When GaSSeTl (P3m1) (uniaxial strain ∥ [11̄00]: +2.25%) is calculated with B1WC (remark: doubtful: the step to a band edge, which was taken from another method's bands, may not hold here), the calculated E_gap is 0.79 eV.
We ran r2SCAN meta-GGA on AuBr₆CuK₂ (I4/mmm) (in the unit cell of K₂CuAuCl₆) and found that its reflectance (589 nm) is 32.07 %, its index of refraction at 589 nm is 1.035, its k (589 nm) is 1.398, its index of refraction at 193 nm is 2.035 and its k (193 nm) is 0.400.